{"compound": "monoclinic Mo3S4", "space_group": "Cm", "method": "r2SCAN meta-GGA", "ΔHf [eV/atom]": -0.70}
{"compound": "orthorhombic BeRb2P2", "space_group": "Cmc21", "method": "HSE06 hybrid DFT", "calculated E_gap [eV]": 2.05}
{"compound": "AuIrS2", "space_group": "R-3m", "method": "HSE06 hybrid DFT", "calculated min. direct gap [eV]": 2.49}
{"compound": "Ba3Ag2C6S4", "space_group": "R32", "method": "r²SCAN+rVV10", "volume per atom [Å^3/atom]": 19.8}
{"compound": "orthorhombic Be3K2SiAs4", "space_group": "C222", "method": "DFT (PBE)", "ΔHf [eV/atom]": -0.34}
{"compound": "CuBe3S4", "space_group": "P-4m2", "method": "r²SCANh", "volume per atom [Å^3/atom]": 15.1}
{"compound": "tetragonal MnNaRb2Br6", "space_group": "I4/m", "method": "r²SCAN+U", "ΔHf [eV/atom]": -1.53}
{"compound": "monoclinic SnLu2Te4", "space_group": "P2/c", "method": "r²SCAN+rVV10", "volumetric mass density [g/cm3]": 7.17, "energy relative to competing phases [meV per atom]": 61, "cohesive energy Ec [eV/atom]": 4.36}
{"compound": "orthorhombic AuCsF4", "space_group": "Immm", "method": "HSE06 hybrid DFT", "calculated E_gap [eV]": 4.56}
{"compound": "Rb3LiBe2F8", "space_group": "P-3m1", "method": "r2SCAN meta-GGA", "total magnetic moment per atom [μB/atom]": 0.00}
{"compound": "P3O2F11", "space_group": "P1", "system": "no spin", "method": "r²SCAN+D4", "volumetric mass density [g/cm3]": 2.34}
{"compound": "tetragonal AuAgCs2Br6", "space_group": "I4/mmm", "method": "rev-vdW-DF2", "volume per atom [Å^3/atom]": 33.4}
{"compound": "Li4Cd5Se4S3", "space_group": "I-4m2", "system": "no spin", "method": "r2SCAN meta-GGA", "volume per atom [Å^3/atom]": 23.4}
{"compound": "hexagonal TiCsI3", "space_group": "P63/mmc", "method": "r²SCAN+rVV10", "largest atomic magnetic moment [Bohr magnetons]": 1.55, "volume magnetization μ0M [T]": 0.00}
{"compound": "Cr2O(PO4)", "space_group": "C2/c", "method": "r²SCAN+U", "calculated min. direct gap [eV]": 0.99}
{"compound": "orthorhombic NbCu2KS4", "space_group": "Ama2", "method": "DFT (PBE)", "calculated E_gap [eV]": 1.76}